First-principles data

* TiTaGe (P31m), Zr(Ti), substituted fraction x = 1/9: r²SCAN electronic DOS in a window of about ±0.4 eV centered on the Fermi energy 0.707 states/eV per atom
* Sc4RhPdGa2 (R-3m), W substituting for Sc (next to 4 Ga, 3 Pd and 1 Rh), 1 in 16: GGA-PBEsol electronic DOS in a window of about ±0.4 eV centered on the Fermi energy 0.643 states/eV per atom
* NbZn₂Ga (P4/mmm), Ge(Ga), substituted fraction x = 1/8: MS0 electronic DOS in a window of about ±0.4 eV centered on the Fermi energy 0.219 states/eV per atom
* Heusler MnCo2Si (Fm-3m), Na substituting for Si, 1 in 8: r²SCAN electronic DOS in a window of about ±0.4 eV centered on the Fermi energy 0.369 states/eV per atom, spin polarization around the Fermi energy 68.74 %, total spin moment per cell 37.01 μB, largest atomic spin magnetic moment 3.164 μB
* PdCu₅ (Cmmm): optB88-vdW electronic DOS in a window of about ±0.4 eV centered on the Fermi energy 0.297 states/eV per atom
* SnGe₂Si₄ (P1), Tl(Sn) (next to 1 Ge, 1 Si and 2 Sn), substituted fraction x = 1/4: r²SCAN electronic DOS in a window of about ±0.4 eV centered on the Fermi energy 0.053 states/eV per atom
* monoclinic Nb₆C₅, Ag(Nb) (site 2 of 2), substituted fraction x = 1/18: HSE electronic DOS in a window of about ±0.4 eV centered on the Fermi energy 0.245 states/eV per atom
* Hf3NbMo2N6 (R3): r2SCAN+D3(BJ) electronic DOS in a window of about ±0.4 eV centered on the Fermi energy 0.265 states/eV per atom
* NbMn₄In (F4̄3m): HSE electronic DOS in a window of about ±0.4 eV centered on the Fermi energy 0.515 states/eV per atom, spin polarization around the Fermi energy -12.39 %, largest atomic spin magnetic moment 3.636 μB
* TiAgCu₄ (F4̄3m), V(Cu)×, 24 atoms/cell: r2SCAN+SOC electronic DOS in a window of about ±0.4 eV centered on the Fermi energy 0.573 states/eV per atom
* Cu3Au-type PtNi₃, Ga(Ni), substituted fraction x = 1/24: SCAN+rVV10 electronic DOS in a window of about ±0.4 eV centered on the Fermi energy 1.055 states/eV per atom, spin polarization around the Fermi energy -68.56 %, total spin moment per cell 21.7 μB, largest atomic spin magnetic moment 0.937 μB
* Zr3Pd2Zn (P4mm): r²SCAN electronic DOS in a window of about ±0.4 eV centered on the Fermi energy 0.761 states/eV per atom
* Ba7Au2In2 (C2/m): r²SCAN (remark: doubtful: the average over energy may be far from the value at the Fermi level itself, and can even change the other way) electronic DOS in a window of about ±0.4 eV centered on the Fermi energy 0.992 states/eV per atom
* Mg₂HfCu₉ (R3̄m): HISS electronic DOS in a window of about ±0.4 eV centered on the Fermi energy 0.384 states/eV per atom
* NbRh (Pmma), Co substituting for Rh (site 2 of 2), 1 in 12: r²SCAN electronic DOS in a window of about ±0.4 eV centered on the Fermi energy 0.871 states/eV per atom
* 1T-tantalum disulfide: LDA electronic DOS in a window of about ±0.4 eV centered on the Fermi energy 0.429 states/eV per atom
* SrAuP (Immm), S substituting for P, 1 in 8: GGA-PBEsol electronic DOS in a window of about ±0.4 eV centered on the Fermi energy 0.187 states/eV per atom
* C11b Cr2Al (I4/mmm), Nb substituting for Al, 1 in 9: OFR2 electronic DOS in a window of about ±0.4 eV centered on the Fermi energy 0.735 states/eV per atom
* MnPdAl2 (P4/mmm), neutral Mn-on-Pd antisite, 32-atom cell: WC electronic DOS in a window of about ±0.4 eV centered on the Fermi energy 0.571 states/eV per atom, spin polarization around the Fermi energy -31.35 %, total spin moment per cell 19.96 μB, largest atomic spin magnetic moment 2.689 μB
* D019 Ti3Sn (P63/mmc), Ir substituting for Sn, 1 in 6: HSE electronic DOS in a window of about ±0.4 eV centered on the Fermi energy 0.692 states/eV per atom
* Co₅Se₈ (I4̄m2), V(Co)× (6-fold site), 26 atoms/cell: HISS electronic DOS in a window of about ±0.4 eV centered on the Fermi energy 0.228 states/eV per atom
* LaZnAl (Imm2), V(La)× (site 1 of 2), 24 atoms/cell: HSE12 (remark: doubtful: the average over energy may be far from the value at the Fermi level itself, and can even change the other way) electronic DOS in a window of about ±0.4 eV centered on the Fermi energy 0.348 states/eV per atom
* BaIrRhB₂ (I4̄m2), Baᵢ×, 25 atoms/cell: r²SCAN electronic DOS in a window of about ±0.4 eV centered on the Fermi energy 0.346 states/eV per atom
* Ti₁₉MnGe₁₄ (P312): r²SCAN electronic DOS in a window of about ±0.4 eV centered on the Fermi energy 0.636 states/eV per atom, spin polarization around the Fermi energy 3.36 %, largest atomic spin magnetic moment 3.378 μB